Simulation summary

| formula | system | method | remark | ΔE_B(Ge 2p) with respect to the mean E_B inside the Si0.5Ge0.5 without the defect [eV] |
|---|---|---|---|---|
| coherent Si0.5Ge0.5/Si(001) heterostructure with Si0.5Ge0.5 strained to the substrate | Ge atom (bonded to 3 Si at 2.40 to 2.55 Å; 2.1 Å from the defect's centre; 7.7 Å into the Si0.5Ge0.5 from the other interface) at a Si vacancy (charge 0; 7.7 Å into the Si0.5Ge0.5 from the interface) in a stack | HSE06 ΔSCF | atoms' shifts narrowly missed their lab check; one small model of the interface | -0.09 |